Simulation summary

CuAu-ordered GaP$_{0.5}$As$_{0.5}$, (001) in-plane biaxial strain of -1% / PBEsol (remark: doubtful: the k-mesh, or the interpolation on it, may be too coarse) / relative permittivity ε$_{r}$ (electronic contribution, averaged over directions) 12.07
ordered Hg$_{0.25}$Zn$_{0.75}$S [P3m1, no. 156] / LDA (remark: doubtful) / relative permittivity ε$_{r}$ (electronic contribution, averaged over directions) 7.389 / direction-averaged n(0) 2.718